Within r2SCAN+rVV10, the reaction SiH3Cl(g) → SiH3* + Cl* (dissociative adsorption; SiH3 goes to the Ge rest atom and Cl to the Ge adatom) at an adatom and the nearest rest atom (bare Ge and bare Ge) on clean Ge(111)-2x2, adatom model (cell cross-section 1.66 nm² parallel to the surface) is found to have a Si-Ge bond length of the newly formed bond in the product of 2.38 Å and a Cl-Ge bond length of the newly formed bond in the product of 2.20 Å.